{"formula": "InGa₂Al₅N₈", "sg": "No. 21", "case": "neutral point defect Hᵢ, vs. pure elements, 32 atoms/cell", "xc": "HSE", "remark": "doubtful: it includes the strain energy of another functional's geometry", "defect formation energy [eV]": 3.00}
{"formula": "SrPdAuSn₂(100) slab", "sg": "No. 129", "case": "9.3 Å slab", "xc": "r²SCAN", "work function Φ [eV]": 4.01}